Calculated properties

Task: estimate the HSE06 on r²SCAN geometries result for an In atom (neighbours O at 2.07, 2.07, 2.08 and 2.10 Å; nearest metal Zn at 3.09 Å; 2.3 Å from the defect) at an O vacancy holding one H (charge 0; as H on metal; the missing O was bonded to 3 In and 1 Ga; nearest metals In at 1.9 Å, Zn at 2.1 Å, In at 2.3 Å, Ga at 3.0 Å and Ga at 3.5 Å) in InGaZnO₄ (amorphous, low density, 5.53 g/cm³) (remark: not checked against measurements; a learned potential made the glass; this method's Ga and In couplings were 30 to 70% too small in two measured radicals; the isotropic part lacks core polarization; this form is never the stable one in HSE06).
Answer: isotropic ¹¹⁵In hyperfine coupling 464 MHz, principal ¹¹⁵In hyperfine value (smallest in size) 455 MHz, principal ¹¹⁵In hyperfine value (middle in size) 457 MHz and principal ¹¹⁵In hyperfine value (largest in size) 481 MHz